ZrP2S6 (space group P42/m) | r²SCAN | volume per atom: 24.5 Å^3/atom
Cr5Ge3C (space group P63/mcm, no. 193) | r²SCAN | volume per atom: 13.0 Å^3/atom
La2MnRh4B4 (space group Fmmm) | r²SCAN | volume per atom: 14.2 Å^3/atom
ScAlP (space group Cmcm, no. 63) | r2SCAN+rVV10 | volume per atom: 16.4 Å^3/atom